the aqueous reaction HF + Sc(OH)2(OSc(OH)2(H2O))(H2O) → ScF(OH)2(H2O) + Sc(OH)3(H2O), undissociated molecules at 1 mol/L in pure water, no explicit solvent by DLPNO-CCSD(T)/CBS//B3LYP-D4 plus ωB97M-V/SMD solvation (remark: checked against only a few measurements; the continuum hydrates HF too weakly) -> Gibbs energy of reaction at 25 °C -26.7 kJ/mol